DFT-r2SCAN run on ordered Hf0.5Zr0.5W2 in F-43m finished: occupation n_5d per Hf atom = 2.9, occupied Hf 5d band centre relative to E_F = -1.77 eV, occupation n_4d per Zr atom = 3.0, occupied Zr 4d band centre relative to E_F = -1.74 eV, occupation n_5d per W atom = 5.0, occupied W 5d band centre relative to E_F = -2.36 eV
r2SCAN+rVV10 run on Ag1 Sb1 Te2 in R-3m finished: mean Bader effective charge Q_B of Ag = 0.20 e, mean Bader effective charge Q_B of Sb = 0.58 e, mean Bader effective charge Q_B of Te = -0.39 e
DFT-HSE06 run on Fe1 Ga1 Mg1 O4 in Imma finished: computed electronic band gap = 3.12 eV
r2SCAN+rVV10 run on Cl7 Dy2 K1 in P2_1/c finished: shortest Dy–Cl distance = 2.66 angstrom, shortest K–Cl distance = 3.12 angstrom
r2SCAN+rVV10 run on CsKPtP2 in Cmcm finished: shortest P–P distance = 2.18 angstrom, shortest Pt–P distance = 2.40 angstrom, shortest K–Pt distance = 3.20 angstrom, shortest Cs–P distance = 3.60 angstrom
r2SCAN+U run on MgTi23O40 in Cm finished: shear modulus of elasticity = 68.8 GPa, Young's modulus (Y) = 183 GPa, transverse contraction ratio = 0.33, ρ = 3.87 g cm⁻³, bulk modulus (K) = 178 GPa, elastic anisotropy index Aᵁ = 0.48
DFT-r2SCAN run on Fe2CoSn in F-43m finished: Fermi-level density of states = 0.91 per eV per atom
DFT-r2SCAN run on Mg3 Rh2 Y4 in P2/m finished: mean Bader effective charge Q_B of Y = 1.30 e, mean Bader effective charge Q_B of Mg = 0.02 e, mean Bader effective charge Q_B of Rh = -2.64 e